DFT results

At the HISS level, a ScHfP2(1 1 0) slab [I41/amd] (9.2 Å film) shows an electronic DOS in a window of about ±0.2 eV centered on the Fermi energy of 0.247 states/eV per atom.
At the r²SCAN+rVV10 level, PdTa2Te6 [C2/m] shows an electronic DOS in a window of about ±0.2 eV centered on the Fermi energy of 0.250 states/eV per atom.
At the r²SCAN+rVV10 level, a Ni3Sn2Sb2(0 1 0) slab [Cm] (6.0 Å film) shows an electronic DOS in a window of about ±0.2 eV centered on the Fermi energy of 0.568 states/eV per atom.
At the r²SCAN level, Ag4Al3 [Cm] shows an electronic DOS in a window of about ±0.2 eV centered on the Fermi energy of 0.290 states/eV per atom.